First-principles data

With r2SCAN+rVV10, we obtain for a wurtzite-phase Zn0.67Mg0.33O (0001) layer between two grounded Ti-terminated TiC (111) contacts (8 cation planes thick, ordered alloy with zigzag chains of the rarer cation, rock-salt TiC strained to fit the film, single domain) (remark: not checked against measurements) a lower principal value of the electrode's lattice-mismatch strain when fitted to the film (positive if stretched) of 6.0 % and an upper principal value of the electrode's lattice-mismatch strain when fitted to the film (positive if stretched) of 6.1 %.

Calculations on the Pt(110)/HfO2(100)/Pt(110) heterostructure in short circuit with HfO2 in the P42/nmc phase (8 cation planes thick, clamped to the polar phase's lattice, pseudocubic indices, fourfold axis in the plane along the polar phase's long axis, fcc Pt strained to fit the film, abrupt single-domain model) with r2SCAN+rVV10 (remark: not checked against measurements) yield a lower principal value of the electrode's lattice-mismatch strain when fitted to the film (positive if stretched) of -6.2 % and an upper principal value of the electrode's lattice-mismatch strain when fitted to the film (positive if stretched) of -4.5 %.

With r2SCAN+rVV10, we obtain for a wurtzite-phase Ga0.67Sc0.33N (0001) layer between two grounded B-terminated TiB2 (0001) contacts (8 cation planes thick, ordered alloy with zigzag chains of the rarer cation, AlB2-type TiB2 strained to fit the film, single domain) (remark: not checked against measurements) a lower principal value of the electrode's lattice-mismatch strain when fitted to the film (positive if stretched) of -5.3 % and an upper principal value of the electrode's lattice-mismatch strain when fitted to the film (positive if stretched) of -5.3 %.